DFT results

Ni2LaAs2 [P4/nmm]
functional: r2SCAN meta-GGA
real permittivity ε′ at 633 nm: 2.9
imaginary part of the dielectric constant at a wavelength of 633 nm: 14

Nb3TiTe6 [P6_322]
functional: r²SCAN+rVV10
Fermi-level density of states g(EF) in the presence of SOC: 0.28 per eV per atom